Simulation summary

Within rev-vdW-DF2, a single Ge_Si defect in the first atomic layer of Ni/Si-terminated NiSi(111) (axes b < a < c) (remark: this method missed its lab check on pure metals) is found to have a substitution energy (Ge taken from solid Ge, Si returned to solid Si) of -0.16 eV and a segregation energy (from the like site 4.9 Å deep, negative if this site is favored) of -0.62 eV. Ni in place of one Rh atom 0.2 Å below the Al/Rh-terminated RhAl(110) surface was studied in r2SCAN+rVV10 on rescaled rev-vdW-DF2 geometries (remark: the same calculation in rev-vdW-DF2 missed its lab check on pure metals), where its substitution energy (Ni taken from ferromagnetic solid Ni, Rh returned to solid Rh) equals 0.88 eV and its segregation energy (from the like site 4.3 Å deep, negative if this site is favored) equals -0.36 eV. Within RPBE on rescaled rev-vdW-DF2 geometries, Si-terminated IrSi(011) with one Si atom in the surface plane replaced by F (axes b < a < c, F relaxes off the site) (remark: the same calculation in rev-vdW-DF2 missed its lab check on pure metals; metastable, as a structure with a displaced host atom lies lower) is found to have a substitution energy (F taken from gaseous HF minus ½ H2, Si returned to solid Si) of 2.67 eV and a segregation energy (from the like site 4.5 Å deep, negative if this site is favored) of -1.99 eV. amorphous Ti<sub>38</sub>B<sub>25</sub>N<sub>37</sub> with one Ti atom replaced by Ru (mean over sites) was studied in RPBE on r2SCAN geometries (remark: not checked against measurements; a learned potential made the glass), where its substitution energy (against bulk Ru and bulk Ti) equals 2.48 eV. substitutional F at a site 2.2 Å below the Ti(0001) surface (F relaxes off the site) was studied in BEEF-vdW on rescaled rev-vdW-DF2 geometries (remark: the same calculation in rev-vdW-DF2 missed its lab check on pure metals; magnetic, but relaxed without spin; metastable, as a structure with a displaced host atom lies over 1 eV lower), where its substitution energy (F taken from gaseous HF minus ½ H2, Ti returned to solid Ti) equals 0.87 eV and its segregation energy (from the like site 4.5 Å deep, negative if this site is favored) equals 0.30 eV. W in place of one Sc atom in the top plane of the Sc-terminated ScSi(010) surface (axes c < a < b) was studied in BEEF-vdW on rescaled rev-vdW-DF2 geometries (remark: the same calculation in rev-vdW-DF2 missed its lab check on pure metals), where its substitution energy (W taken from solid W, Sc returned to solid Sc) equals 2.46 eV. Within r2SCAN+rVV10 on rescaled rev-vdW-DF2 geometries, zinc incorporated at one Al lattice site 4.0 Å beneath the Al<sub>3</sub>Ta(110) surface (Al-terminated) (remark: the same calculation in rev-vdW-DF2 missed its lab check on pure metals) is found to have a substitution energy (Zn taken from solid Zn, Al returned to solid Al) of 0.37 eV. Within BEEF-vdW on rescaled rev-vdW-DF2 geometries, Si-terminated NiSi<sub>2</sub>(111) with one Si atom in the surface plane replaced by Zn (remark: the same calculation in rev-vdW-DF2 missed its lab check on pure metals) is found to have a substitution energy (Zn taken from solid Zn, Si returned to solid Si) of -0.11 eV and a segregation energy (from the like site 4.6 Å deep, negative if this site is favored) of 0.17 eV. substitutional Zn at a site 4.6 Å below the Nb(110) surface was studied in rev-vdW-DF2 (remark: this method missed its lab check on pure metals), where its substitution energy (Zn taken from solid Zn, Nb returned to solid Nb) equals 0.02 eV. Within BEEF-vdW on rescaled rev-vdW-DF2 geometries, Sn_Co in CoSi(100) (Co/Si-terminated, site depth 3.0 Å) (remark: the same calculation in rev-vdW-DF2 missed its lab check on pure metals; the clean slab may be magnetic; metastable, as a structure with a displaced host atom lies over 1 eV lower) is found to have a substitution energy (Sn taken from solid α-Sn, Co returned to ferromagnetic solid Co) of 4.09 eV. substitutional Ir at a site 4.4 Å below the W(110) surface was studied in BEEF-vdW on rescaled rev-vdW-DF2 geometries (remark: the same calculation in rev-vdW-DF2 missed its lab check on pure metals), where its substitution energy (Ir taken from solid Ir, W returned to solid W) equals 0.72 eV. Within RPBE on rescaled rev-vdW-DF2 geometries, Si-doped Ir(111) (one substitutional Si in the topmost layer) (remark: the same calculation in rev-vdW-DF2 missed its lab check on pure metals) is found to have a substitution energy (Si taken from solid Si, Ir returned to solid Ir) of -0.97 eV and a segregation energy (from the like site 4.4 Å deep, negative if this site is favored) of -0.73 eV. Ni in place of one Rh atom 4.3 Å below the Rh(111) surface was studied in BEEF-vdW on rescaled rev-vdW-DF2 geometries (remark: the same calculation in rev-vdW-DF2 missed its lab check on pure metals), where its substitution energy (Ni taken from ferromagnetic solid Ni, Rh returned to solid Rh) equals 0.27 eV. Ga in place of one Ni atom 2.0 Å below the ferromagnetic Ni(111) surface was studied in RPBE on rescaled rev-vdW-DF2 geometries (remark: the same calculation in rev-vdW-DF2 missed its lab check on pure metals), where its substitution energy (Ga taken from gaseous GaH3 minus 3/2 H2, Ni returned to ferromagnetic solid Ni) equals -2.09 eV and its segregation energy (from the like site 4.0 Å deep, negative if this site is favored) equals -0.05 eV. amorphous TaN with one Ta atom replaced by Rh (mean over sites) was studied in PBEsol on r2SCAN geometries (remark: not checked against measurements; a learned potential made the glass), where its substitution energy (against bulk Rh and bulk Ta) equals 2.20 eV. one Ti atom filling a single Cu vacancy 3.5 Å beneath the Al-terminated (001) facet of CuAl<sub>2</sub> (θ) was studied in r2SCAN+rVV10 on rescaled rev-vdW-DF2 geometries (remark: the same calculation in rev-vdW-DF2 missed its lab check on pure metals), where its substitution energy (Ti taken from solid Ti, Cu returned to solid Cu) equals 1.53 eV. Within PBEsol on r2SCAN geometries, amorphous Ru<sub>50</sub>Ta<sub>50</sub> with one Ta atom replaced by Re (mean over sites) (remark: not checked against measurements; a learned potential made the glass; only 2 sites gave a value) is found to have a substitution energy (against bulk Re and bulk Ta) of 0.58 eV. Within rev-vdW-DF2, Si-terminated tetragonal MoSi<sub>2</sub>(112) with one Mo atom 5.0 Å below the surface replaced by W (remark: this method missed its lab check on pure metals) is found to have a substitution energy (W taken from solid W, Mo returned to solid Mo) of 0.46 eV. Within rev-vdW-DF2, Sn in place of one Ta atom in the top plane of the Ta(110) surface (remark: this method missed its lab check on pure metals) is found to have a substitution energy (Sn taken from solid α-Sn, Ta returned to solid Ta) of -1.44 eV and a segregation energy (from the like site 4.6 Å deep, negative if this site is favored) of -1.27 eV. Ti in place of one Co atom 2.1 Å below the Al/Co-terminated CoAl(110) surface was studied in r2SCAN+rVV10 on rescaled rev-vdW-DF2 geometries (remark: the same calculation in rev-vdW-DF2 missed its lab check on pure metals; the slab may have a lower magnetic state), where its substitution energy (Ti taken from solid Ti, Co returned to ferromagnetic solid Co) equals 0.44 eV and its segregation energy (from the like site 4.1 Å deep, negative if this site is favored) equals -1.36 eV. Within r2SCAN+rVV10 on rescaled rev-vdW-DF2 geometries, titanium incorporated at one Si lattice site 1.9 Å beneath the TaSi<sub>2</sub>(10-12) surface (Si-terminated) (remark: the same calculation in rev-vdW-DF2 missed its lab check on pure metals) is found to have a substitution energy (Ti taken from solid Ti, Si returned to solid Si) of 1.00 eV and a segregation energy (from the like site 4.2 Å deep, negative if this site is favored) of 0.07 eV. Within RPBE on rescaled rev-vdW-DF2 geometries, substitutional I at a site 2.5 Å below the Cu(110) surface (remark: the same calculation in rev-vdW-DF2 missed its lab check on pure metals; metastable, as a structure with a displaced host atom lies lower) is found to have a substitution energy (I taken from gaseous HI minus ½ H2, Cu returned to solid Cu) of 2.74 eV and a segregation energy (from the like site 3.7 Å deep, negative if this site is favored) of -0.07 eV. Ni in place of one Rh atom 0.5 Å below the Si-terminated MnP-type RhSi(011) surface (axes b < a < c) was studied in RPBE on rescaled rev-vdW-DF2 geometries (remark: the same calculation in rev-vdW-DF2 missed its lab check on pure metals), where its substitution energy (Ni taken from ferromagnetic solid Ni, Rh returned to solid Rh) equals 0.53 eV and its segregation energy (from the like site 3.3 Å deep, negative if this site is favored) equals -0.10 eV. substitutional Si at the Ni site 2.1 Å below the Al/Ni-terminated NiAl(110) surface was studied in RPBE on rescaled rev-vdW-DF2 geometries (remark: the same calculation in rev-vdW-DF2 missed its lab check on pure metals), where its substitution energy (Si taken from solid Si, Ni returned to ferromagnetic solid Ni) equals 1.55 eV and its segregation energy (from the like site 4.2 Å deep, negative if this site is favored) equals -0.51 eV. Within RPBE on rescaled rev-vdW-DF2 geometries, substitutional F at a site 2.3 Å below the Pt(111) surface (remark: the same calculation in rev-vdW-DF2 missed its lab check on pure metals) is found to have a substitution energy (F taken from gaseous HF minus ½ H2, Pt returned to solid Pt) of 3.10 eV and a segregation energy (from the like site 4.6 Å deep, negative if this site is favored) of -0.15 eV. Within RPBE on rescaled rev-vdW-DF2 geometries, germanium substituted for one titanium atom lying 4.2 Å beneath the aluminum-terminated (110) surface of gamma TiAl (indices of the four-atom cell) (remark: the same calculation in rev-vdW-DF2 missed its lab check on pure metals) is found to have a substitution energy (Ge taken from solid Ge, Ti returned to solid Ti) of 0.16 eV. Within BEEF-vdW on rescaled rev-vdW-DF2 geometries, a substitutional tungsten impurity on a host site 3.9 Å below the stepped (10-15) face of ruthenium (remark: the same calculation in rev-vdW-DF2 missed its lab check on pure metals) is found to have a substitution energy (W taken from solid W, Ru returned to solid Ru) of -0.34 eV. Within RPBE on rescaled rev-vdW-DF2 geometries, substitutional In at a site 4.4 Å below the Mo(110) surface (remark: the same calculation in rev-vdW-DF2 missed its lab check on pure metals) is found to have a substitution energy (In taken from gaseous InH3 minus 3/2 H2, Mo returned to solid Mo) of -0.61 eV. oxygen incorporated at one Si lattice site 1.9 Å beneath the NbSi<sub>2</sub>(10-12) surface (Si-terminated) (O relaxes off the site) was studied in rev-vdW-DF2 (remark: this method missed its lab check on pure metals; metastable, as a structure with a displaced host atom lies lower), where its substitution energy (O taken from gaseous H2O minus H2, Si returned to solid Si) equals 1.44 eV and its segregation energy (from the like site 4.1 Å deep, negative if this site is favored) equals -1.15 eV. Within rev-vdW-DF2, Cl in place of one Ti atom 4.5 Å below the Si-terminated C49-TiSi2(021) surface (axes a < c < b, Cl relaxes off the site) (remark: this method missed its lab check on pure metals; the real surface would probably be partly covered by its own adatoms; a host atom moved far off its site) is found to have a substitution energy (Cl taken from gaseous HCl minus ½ H2, Ti returned to solid Ti) of 5.25 eV. Within r2SCAN+rVV10 on rescaled rev-vdW-DF2 geometries, Br in place of one Si atom in the top plane of the Ru/Si-terminated CsCl-type RuSi(110) surface (Br relaxes off the site) (remark: the same calculation in rev-vdW-DF2 missed its lab check on pure metals) is found to have a substitution energy (Br taken from gaseous HBr minus ½ H2, Si returned to solid Si) of 0.24 eV and a segregation energy (from the like site 4.2 Å deep, negative if this site is favored) of -5.31 eV. B in place of one N atom in the top plane of the N-terminated ε-TaN(10-11) surface was studied in r2SCAN+rVV10 on rescaled rev-vdW-DF2 geometries (remark: the same calculation in rev-vdW-DF2 missed its lab check on pure metals), where its substitution energy (B taken from gaseous BH3 minus 3/2 H2, N returned to gaseous NH3 minus 3/2 H2) equals 1.82 eV and its segregation energy (from the like site 4.8 Å deep, negative if this site is favored) equals 0.77 eV.